DFT results

mBJ run on SnSiGe2 (I-42d), Sb substituting for Ge, 1 in 16 finished: calculated largest energy gap near the Fermi level = 0.692 eV, calculated ε(lowest unoccupied) − ε(highest occupied) = 0.000 eV
DFT-HSE06 run on Zr3TiO8 (I-42m), neutral Zr vacancy (V(Zr)) (8-fold site), 24 atoms per supercell finished: calculated largest energy gap near the Fermi level = 2.734 eV, calculated ε(lowest unoccupied) − ε(highest occupied) = 0.000 eV, total spin magnetic moment of the cell = 4 Bohr magnetons, maximum spin magnetic moment on a single atom = 0.578 Bohr magnetons